Simulation summary

crystal; system; functional; remark; result
half-monolayer (2×1) phase of O in triply coordinated sites on Mo(110); O atom (bonded to Ru) of intact adsorbed RuO4, coverage 0.89 per nm²; r2SCAN on r2SCAN+rVV10 geometries; "partly dissociated, with a bond stretched by over 18%; at best metastable, as a reacted form is lower; a bond of the surface opens"; "initial-state Bader charge of O (no core hole) -0.57 e; Bader atomic charge q(O) in the core-hole final state, hole charge counted -0.48 e; number of electrons gained by the adsorbate on core-hole formation from Bader analysis, which overestimates the charge transfer 0.97"
hydroxylated monoclinic HfO2(-111), with 2.3 terminal OH and 2.3 bridging OH per nm²; "surface O atom (bonded to 3 Hf, and to Hf of the adsorbate; 1.3 Å below the adsorbate-free surface's top heavy atom) beside the adsorbed product of the step O-Hf(NMe2)3* → O-Hf(NMe2)(NMeCH2)* + HNMe2 (earlier: Hf(NMe2)4 binds at O-H and loses NMe2 as HNMe2), coverage 0.76 per nm²"; r2SCAN on r2SCAN+rVV10 geometries; the product may have lower forms; "initial-state Bader charge of O (no core hole) -1.34 e; Bader atomic charge q(O) in the core-hole final state, hole charge counted -0.82 e"